ScMgPd₆ [No. 123] / DFT-PBEsol / lowest zone-center optical phonon frequency (negative if imaginary) 97.63 cm^-1 / 300 K lattice-scattering resistivity in the basal plane 13.97 μΩ·cm / phonon-limited resistivity along the c axis at 300 K 15.80 μΩ·cm / λe-ph 0.293 / electron mean free path at 300 K 8.870 nm
GaIn3As4 [P-3m1], +1.5% shear strain between [1-100] and [0001] / CHGNet 0.3.0 (machine-learned potential) / lowest zone-center optical phonon frequency (negative if imaginary) -85.60 cm^-1
Hf₂ZrVN₄ [No. 187] / PET-MAD-S 1.6 (machine-learned potential) / lowest zone-center optical phonon frequency (negative if imaginary) 89.18 cm^-1
Ag₂Cu₃ [No. 12] / EAM (force field) / lowest zone-center optical phonon frequency (negative if imaginary) 107.3 cm^-1
zirconium(IV) chloride [No. 121], under 4 GPa / r2SCAN+D3(BJ) / lowest zone-center optical phonon frequency (negative if imaginary) 87.07 cm^-1
In₂Ga₃As₄Sb [No. 160] / DFT (r2SCAN) / lowest zone-center optical phonon frequency (negative if imaginary) 34.72 cm^-1
fluorite-type CoSi2 [Fm-3m] / DFT (LDA) / lowest zone-center optical phonon frequency (negative if imaginary) 342.4 cm^-1
Ca₂RhAgGa [No. 44], fixed Ca₂RhCuGa cell / DFT-PBEsol / lowest zone-center optical phonon frequency (negative if imaginary) 84.54 cm^-1
AuNi₇ [No. 225] / DFT-PBEsol / lowest zone-center optical phonon frequency (negative if imaginary) 104.7 cm^-1
MoZnB₄ [No. 71] / DFT-PBEsol / lowest zone-center optical phonon frequency (negative if imaginary) 47.89 cm^-1 / λe-ph 0.561 / electron mean free path at 300 K 4.736 nm
BaLaSc₂O₆ [No. 225] / DFT-PBEsol / lowest zone-center optical phonon frequency (negative if imaginary) -218.4 cm^-1
Hf3Ru2Ir [P4/mmm] / SevenNet-l3i5 (machine-learned potential) / lowest zone-center optical phonon frequency (negative if imaginary) 34.73 cm^-1
magnesium tungsten oxide [No. 63] / optPBE-vdW / lowest zone-center optical phonon frequency (negative if imaginary) 90.68 cm^-1
Rb3RhH6 [Fm-3m], -2.4% uniaxial strain along [110] / DFT (r2SCAN) / lowest zone-center optical phonon frequency (negative if imaginary) 76.14 cm^-1 / one-third of the trace of the high-frequency dielectric tensor 3.229 / direction-averaged n(0) 1.797
Ba2SrCa7Mg2 [I4mm] / PET-OMat-S (machine-learned potential) / lowest zone-center optical phonon frequency (negative if imaginary) 42.29 cm^-1
BAl₄As₄Sb [No. 119], +4.5% [100]/[001] shear strain / hybrid DFT (HSE06) / lowest zone-center optical phonon frequency (negative if imaginary) 60.71 cm^-1